Computed values

Within DFT-r2SCAN, Ag1 B8 Hf2 In5 O24 (010) in P-1 (remark: may be polar) is found to have a surface energy σ of 1.10 J m⁻².
Bi1 Pd1 (21-30) in P6_3/mmc was studied in r2SCAN+rVV10, where its surface energy σ equals 0.99 J m⁻².
Cu14 Hg3 Se24 Si7 (11-1) in P1 was studied in DFT-r2SCAN, where its surface energy σ equals 0.26 J m⁻².
Within DFT-r2SCAN, Co3 Ni1 Si4 (101) in P1 (spin polarisation off) is found to have a surface energy σ of 1.58 J m⁻².